(100)-oriented InGa2P3 surface (space group No. 5), 5.9 Å thick film | HISS+SOC | ionization potential (IP) 5.92 eV
(010)-oriented In2AlSb3 surface (space group No. 44), 13.5 Å thick film | DFT-PBEsol | ionization potential (IP) 4.61 eV